Calculated properties

Crystal  Space group  Functional  Remark  net spin moment [μB/atom]
Be6Al6C3Se5S4  P2  DFT (r2SCAN)  -  0.00
NaPb2IO6  Pa-3  DFT (r2SCAN)  -  0.00
triclinic CsLiZn₂Br₆  P1  r2SCAN+rVV10  -  0.00
rhombohedral Al₃Sb₄  R3m  r2SCAN+rVV10  -  0.00
monoclinic Ca₂AgNi₂V₃O₁₂  P2₁/c  r2SCAN+U  -  0.00
hexagonal Zr₃Nb₂Os₃  P6₃/mcm  DFT (PBEsol)  -  0.00
orthorhombic Cu₂SiTe₃  Cmc2₁  hybrid DFT (HSE06)  -  0.00
HgSn2Ge4SiAs2  I-4m2  DFT (r2SCAN)  -  0.00
monoclinic CaCdTi₂O₆  P2₁/m  r2SCANh  -  0.00
Be2GeS4  P-42m  DFT (r2SCAN)  -  0.00
triclinic AgCuSb₂Se₄  P-1  DFT (r2SCAN)  -  0.00
tetragonal LaTeS  P4/nmm  DFT (r2SCAN)  -  0.00
Ac2Ti2O7  Cmc21  DFT (r2SCAN)  -  0.00
hexagonal Nd₂Cu₃Zn₃Ge₃  P-62m  DFT (r2SCAN)  4f moments left out  0.00
cubic CaAg₅  F-43m  DFT (PBEsol)  -  0.00
Na3BiSe3  I-43m  r2SCAN+rVV10  -  0.00
tetragonal ZnCo₃S₄  I-42m  DFT (r2SCAN)  -  0.00
monoclinic GeSiB₅  Cm  r2SCAN+rVV10  -  0.00
tetragonal Be₃Sn₂P₄Se  I-4m2  DFT (r2SCAN)  -  0.00
tetragonal LiMn₄Ge₃Te₈  P4mm  DFT (r2SCAN)  -  0.00
cubic CsNb₂O₆  Fd-3m  DFT (r2SCAN)  -  0.11
cubic ErZr₃Ru₄  Im-3m  r2SCAN+U  4f moments left out  0.00
orthorhombic HfSnO₄  Pmn2₁  DFT (r2SCAN)  -  0.00
Ag3HgPO4  C2  HSEsol  -  0.00
trigonal Cu₂FeAlO₄  P-3m1  r2SCAN+U  -  0.00
rhombohedral MoZnGa₃  R-3m  DFT (r2SCAN)  -  0.00
trigonal Ag₂SnCl₆  P-31m  r2SCAN+rVV10  -  0.00
tetragonal Ni₂FeF₆  P4₂/mnm  r2SCAN+U  -  0.00
monoclinic Cu₂CdPtO₄  C2/m  r2SCAN+rVV10  -  0.00
Rb2MgH4  I4/mmm  hybrid DFT (HSE06)  -  0.00
orthorhombic Os₃O₈  Cmmm  r2SCAN+rVV10  the magnetic order is undecided  0.00
tetragonal ScAg₃  I4/mmm  DFT (r2SCAN)  -  0.00